Calculated properties

Formula	Space group	Case	Functional	Remark	Result
monoclinic Pd4Cu3In2	C2/m, monoclinic	(0 1 0)-oriented surface, slab thickness = 8.1 Å	r²SCAN	-	workfunction 4.52 eV
YBiO2I2	-	Br replacing I (Br_I) (next to 1 Bi, 4 I, 4 O and 4 Y) in a sheet, 1/8 substitution	HSE06	-	calculated widest DOS gap near the Fermi level EF 2.706 eV; calculated HOMO-LUMO energy gap ΔEHL 2.706 eV
monoclinic In5GaAs5Sb	Cm, monoclinic	Te replacing As (Te_As) (site 1 of 5), 1/15 substitution	PBEsol	doubtful	substitution energy 0.22 eV
orthorhombic ordered InP0.5As0.25Sb0.25	Amm2, orthorhombic	-	PBEsol	-	VRH shear modulus G 26.64 GPa; isotropic Young's modulus in the Voigt–Reuss–Hill (VRH) scheme 69.00 GPa; polycrystalline Poisson's ratio ν (Hill average) 0.295; empirically estimated Vickers hardness 4.023 GPa
cubic LaYAuZn	F-43m, cubic	neutral Au antisite on the Zn site (Au_Zn), supercell size: 32 atoms	r²SCAN	-	mean outward relaxation of the nearest neighbours around the defect -0.025 Å; maximum change in position of a host atom 0.100 Å
HfRhGe	P31m	-	r²SCAN	-	DOS within ~0.4 eV of EF 0.533 states/eV per atom
tetragonal Ag2PdCd	P4/mmm, tetragonal	-	OFR2	doubtful: it includes the strain energy of another functional's geometry	E_mix (ref. Ag3Cd and Pd3Cd, both Pm-3m) -78.09 meV atom⁻¹
RhAl3	P42/mnm	Ir substituting for Rh, 1 in 8	r²SCAN	-	DOS within ~0.4 eV of EF 0.199 states/eV per atom
YScTe	P4/nmm	(100) surface, 10.5 Å film	r²SCAN	-	surface formation energy 0.91 J/m^2
YFeIrSi2	I-4m2	Mn substituting for Fe, 1 in 5	HSE06	-	DOS within ~0.4 eV of EF 0.285 states/eV per atom; spin polarization around the Fermi energy -13.96 %; total spin magnetic moment of the cell 4.6 Bohr magnetons; largest atomic spin magnetic moment 3.692 Bohr magnetons
monoclinic OsBiSe	P2_1/c, monoclinic	(0 1 0)-oriented surface, slab thickness = 12.8 Å	PBEsol	-	calculated min. direct gap 0.322 eV
Ti2Ru3Ir3Al4	Imm2	Co substituting for Ir (next to 6 Al, 4 Ir, 2 Ru and 2 Ti), 1 in 6	HSE06	-	substitution energy 1.75 eV
orthorhombic Nb2WTiO8	Cmmm, orthorhombic	(1 0 0)-oriented surface, slab thickness = 6.8 Å	PBEsol	-	surface formation energy 0.82 J/m^2
orthorhombic ordered PbS0.6Se0.2Te0.2	Imm2, orthorhombic	neutral Pb vacancy (V_Pb) (site 1 of 5), supercell size: 30 atoms, reference: pure elements	r2SCAN+rVV10	-	formation energy E_f 2.25 eV
tetragonal HfRhNi2	P4/mmm, tetragonal	Ir replacing Rh (Ir_Rh), 1/8 substitution	PBEsol	-	substitution energy 0.00 eV
tetragonal VWSn	I4/mmm, tetragonal	(1 0 1)-oriented surface, slab thickness = 6.2 Å	HSE06	doubtful: it includes the strain energy of another functional's geometry	surface formation energy 2.15 J/m^2
HfTa5C6	C2/m	Mn substituting for Ta (site 3 of 3), 1 in 15	r²SCAN	-	DOS within ~0.4 eV of EF 0.283 states/eV per atom; spin polarization around the Fermi energy 8.08 %
trigonal SrCu2Se2	P-3m1, trigonal	-	PBEsol	without LO-TO splitting	maximum zone-center phonon frequency (no LO-TO splitting) 190 cm⁻¹
InTe	Fm-3m	Ru substituting for In, 1 in 16	r2SCAN+SOC	-	substitution energy 0.87 eV
Ti6WAl5	Cmmm	-	EAM (force field)	doubtful: it relaxed to a cell whose proportions differ from the given one's by over 8%	VRH shear modulus G 21.75 GPa; isotropic Young's modulus in the Voigt–Reuss–Hill (VRH) scheme 58.81 GPa; polycrystalline Poisson's ratio ν (Hill average) 0.352; speed of sound (longitudinal, polycrystalline) 4.462 km s⁻¹; speed of sound (shear waves, polycrystal) 2.134 km s⁻¹; elastic Debye temperature θD 274.9 K
monoclinic MgY8S4	C2/m, monoclinic	neutral Mg antisite on the Y site (Mg_Y) (site 1 of 2), supercell size: 26 atoms	r²SCAN	-	mean outward relaxation of the nearest neighbours around the defect -0.011 Å; maximum change in position of a host atom 0.071 Å
monoclinic RbNbS3	Cm, monoclinic	Bi replacing S (Bi_S) (site 3 of 4), 1/18 substitution	HSE06	doubtful: it includes the strain energy of another functional's geometry	substitution energy 1.67 eV
Ti2Al3	I4/mmm	(100) surface, 5.6 Å film	PET-OMAD-S (machine-learned potential)	-	surface formation energy 1.60 J/m^2
triclinic CuSeO4	P-1, triclinic	-	PBEsol+DMFT	-	maximum long-time d-shell magnetic moment in the paramagnetic phase 0.864 Bohr magnetons; largest instantaneous d-shell moment m_inst 0.945 Bohr magnetons